DFT results

ωB97X-D3(BJ) gives WBr₅ + CH₃OH → W(CH₃O)Br₄ + HBr (gas-phase protonolysis) a W-O distance (new bond in the first product) of 1.78 Å, a W-O Mayer bond order (new bond in the first product) of 1.31, a Hirshfeld charge on the W in the first product of 0.49 e, a H-Br distance (new bond in the second product) of 1.42 Å and a H-Br Mayer bond order (new bond in the second product) of 0.99.